When C24H20N2O12 (P-1) is calculated with HSE06, the theoretical bandgap is 3.65 eV. When ordered Rb2AgSb0.5As0.5 (Amm2) is calculated with r²SCAN+rVV10, the n-type DOS effective mass is 0.54 mₑ, the Nc at room temperature is 9.9e+18 cm^-3, the energy of the next conduction band above the lowest one is 0.11 eV, the mh is 3.5 mₑ, the hole density-of-states effective mass is 7.2 mₑ and the effective density of states in the valence band at room temperature is 4.9e+20 cm^-3. When NaNpH2Cl8 (P-1) is calculated with r²SCAN+rVV10, the avg. Bader charge (Na) is 0.89 e, the avg. Bader charge (Np) is 2.37 e, the avg. Bader charge (H) is 0.35 e and the avg. Bader charge (Cl) is -0.50 e. We ran r2SCAN on CaCuAu4 (C2/m) and found that its lightness (L*) is 81, its CIE 1976 a* coordinate is 2, its CIELAB b* (+ yellow, − blue) is 8 and its colour coordinate C* (CIELAB) is 8. We ran r²SCAN+U on SrZnFe(PO4)2 (P-1) and found that its me* at 18° from a is 0.74 mₑ, its electron effective mass me* at 10° to [01−1] is 0.90 mₑ and its electron effective mass me* at 15° to [111] is 1.0 mₑ. We ran r²SCAN+rVV10 on NaTl2AgI4 (P2/m) and found that its volume is 35.5 Å³ per atom. When CaPd(PO4)2 (P-3) is calculated with HSE06, the theoretical min. direct gap is 3.29 eV and the bandgap calculated with spin–orbit coupling (SOC) is 3.16 eV. We ran r²SCAN+U+rVV10 on K4NiBr6 (R-3c) and found that its minimum Ni–Br interatomic distance is 2.62 Å and its minimum K–Br interatomic distance is 3.17 Å. We ran r2SCAN on LaPdZnSi2 (I-4m2) and found that its minimum Si–Si interatomic distance is 2.41 Å, its minimum Pd–Si interatomic distance is 2.51 Å, its minimum Zn–Si interatomic distance is 2.51 Å and its minimum La–Si interatomic distance is 3.21 Å. When ordered MgIn4.5Ga0.5 (P4/mmm) is calculated with r2SCAN, the interband imaginary permittivity ε″ at 0.5 eV is 221, the interband imaginary permittivity ε″ at 0.75 eV is 143, the interband imaginary permittivity ε″ at 1 eV is 102, the interband imaginary permittivity ε″ at 1.25 eV is 57, the interband imaginary permittivity ε″ at 1.5 eV is 32 and the interband imaginary permittivity ε″ at 2 eV is 13. We ran r2SCAN on Ca5Pt2In (I4/mcm) and found that its resistivity–mean free path product along the worst axis is 61.9 ×10⁻¹⁶ Ω m². When CaY2Au4In (R-3m) is calculated with r2SCAN, the Y 4d PDOS per atom integrated over occupied states is 2.2, the mean energy of the filled yttrium 4d states measured from the Fermi level is -2.77 eV, the Au 5d PDOS per atom integrated over occupied states is 9.7, the mean energy of the filled gold 5d states measured from the Fermi level is -4.88 eV, the In 5s PDOS per atom integrated over occupied states is 1.3 and the mean energy of the filled indium 5s states measured from the Fermi level is -5.65 eV. We ran r2SCAN on Pt2CuZn3 (P-3m1) and found that its N(EF) with SOC is 0.31 per eV per atom and its atomization energy per atom with SOC is 3.52 eV/atom. When Sc5Rh2In4 (Pbam) is calculated with r2SCAN, the elastic stiffness C11 is 152 GPa, the elastic stiffness C12 is 52.1 GPa, the elastic stiffness C13 is 64.9 GPa, the elastic stiffness C22 is 165 GPa, the elastic stiffness C23 is 62.0 GPa and the elastic stiffness C33 is 124 GPa. We ran r²SCAN+rVV10 on Rb2PbCdCl6 (Fm-3m) and found that its highest-frequency Cl NQR line is 9.35 MHz. We ran r²SCAN+rVV10 on RbAgTe (P6_3/mmc) and found that its electric field gradient Vzz at Te is -22.3 ×10²¹ V/m² and its asymmetry parameter η of the Te EFG tensor is 0.00. When ordered W0.375Mo0.625 (Pmm2) is calculated with r2SCAN, the N(EF) with SOC is 0.50 per eV per atom. We ran r2SCAN on NbO2F (P2_12_12_1) and found that its avg. Bader charge (Nb) is 2.94 e, its avg. Bader charge (O) is -1.09 e and its avg. Bader charge (F) is -0.76 e. When ZrAgSn (Pnma) is calculated with r2SCAN, the volume-normalised absorption cross-section of a small spherical particle in water over 400–700 nm is 12 μm²/μm³ and the volume-normalised absorption cross-section of a small spherical particle in water over 700–1350 nm is 5.2 μm²/μm³. When Mg2Ni2Al (C2/c) is calculated with r2SCAN, the interband imaginary permittivity ε″ at 3 eV is 12 and the interband imaginary permittivity ε″ at 5 eV is 4.8. We ran r²SCAN shifted to the HSE06 gap on Lu2O2S (P-3m1) and found that its refractive index n (λ → ∞) is 2.21, its electronic contribution to the dielectric constant is 4.87, its n(589 nm) is 2.26, its zero-frequency electronic birefringence Δn(0) is 0.002, its birefringence (λ = 589 nm) is 0.004 and its Abbe's number is 32. When La2Pd4ZnAl3 (P-4m2) is calculated with r2SCAN, the R at λ = 450 nm is 48 %, the R at λ = 550 nm is 61 %, the R at λ = 633 nm is 64 % and the R at λ = 650 nm is 64 %. When Tl2Ca4O6(CO3) (Imm2) is calculated with r²SCAN shifted to the HSE06 gap, the a-axis refractive index at 589 nm is 2.04, the index of refraction along b at a wavelength of 589 nm is 2.07 and the refractive index along the c axis at 589 nm is 2.06. We ran r2SCAN on Hf5TiC6 (C2/m) and found that its plasma frequency ωp is 3.62 eV, its square root of the mean-square Fermi velocity is 7.08 ×10⁵ m/s, its ρ0λ product is 27.7 ×10⁻¹⁶ Ω m², its ħω_p,min is 3.58 eV, its max. plasma freq. is 3.68 eV and its ρλ product along the best axis is 27.1 ×10⁻¹⁶ Ω m². When Na6AlF12 (R-3) is calculated with r2SCAN, the absolute value of eQV_zz/h at the aluminum nucleus is 1.78 MHz and the highest-frequency Al NQR line is 0.535 MHz. We ran r2SCAN on Ca3Rh2P3 (Cmcm) and found that its ħω_p (intraband, unscreened) is 2.17 eV, its minimum unscreened plasma energy over polarizations is 1.26 eV, its lowest plasmon energy is 16.31 eV, its fraction of incident sunlight absorbed by an opaque specimen is 56 %, its light transmittance τv of a 10 nm layer is 42 % and its bandwidth of hyperbolic dispersion is 0.00 eV. When ScPt3Zn2 (P-3m1) is calculated with r2SCAN, the interband imaginary permittivity ε″ at 0.5 eV is 84, the interband imaginary permittivity ε″ at 0.75 eV is 32, the interband imaginary permittivity ε″ at 1 eV is 20, the interband imaginary permittivity ε″ at 1.25 eV is 22, the interband imaginary permittivity ε″ at 1.5 eV is 18 and the interband imaginary permittivity ε″ at 2 eV is 11. We ran r²SCAN+U on CaCo2O4 (Pnma) and found that its formation energy per atom is -1.84 eV/atom. We ran r2SCAN on LiLa2PdO6 (P21/c) and found that its Js is 0.095 T and its P(EF) is -96 %. We ran HSE06 on Li3Sc2AlS6 (C2/m) and found that its theoretical min. direct gap is 3.22 eV and its bandgap calculated with spin–orbit coupling (SOC) is 2.62 eV. We ran r2SCAN on Zn4MnOS4 (Cm) and found that its ΔE to next VB (same spin) is 0.00 eV. We ran r2SCAN on Mg2NiZn2 (C2/c) and found that its formation energy per atom is -0.13 eV/atom.